1. Ru(C6H6)(chd) adsorbed on Ru(10-15), chd: 1,3-cyclohexadiene: r2SCAN+rVV10//rev-vdW-DF2 (remark: the same calculation in rev-vdW-DF2 missed its lab check; some starts fell apart, so it may be short-lived) E_ads (negative if bound) -4.68 eV, reaction energy of formation from solid ruthenium, gaseous CH4 and gaseous H2 10.74 eV
2. CoCp2 adsorbed on amorphous SiO2 with 4.1 OH per nm², coverage 0.69 per nm², intact: rev-vdW-DF2//r2SCAN+rVV10 (remark: the same calculation in r2SCAN+rVV10 missed its lab check; one small patch, and a learned potential made the glass; the surface is metastable, as it has a lower form) adsorption energy E_ads (negative = exothermic) -0.80 eV
3. NH2 adsorbed on amorphous Al2O3 with 7.2 F per nm², coverage 0.90 per nm², intact: rev-vdW-DF2//r2SCAN+rVV10 (remark: not checked against measurements; one small patch, and a learned potential made the glass; the surface is metastable, as it has a lower form) adsorption energy E_ads (negative = exothermic) -1.43 eV
4. Si2Cl6 on the Si(100)-(2×1):H surface, one H on every dimer atom, coverage 0.85 per nm², intact: r2SCAN+rVV10 (remark: not checked against measurements) adsorption energy E_ads (negative = exothermic) -0.47 eV